First-principles data

formula, theory, shortest adsorbate-surface Rh-Rh bond length [Å], closest C(ads)–Rh(surf) contact [Å], closest O(ads)–Rh(surf) contact [Å], "r_max(C–C), adsorbate-internal bonds [Å]", intramolecular Rh–O bond length of the adsorbed species [Å], longest C-O bond length in the adsorbate [Å]
Rh(CH3C(O)CHC(CH2)O)(CO)2 adsorbed on the Rh(211) surface, rev-vdW-DF2, 2.67, 1.96, 2.01, 1.51, 2.13, 1.32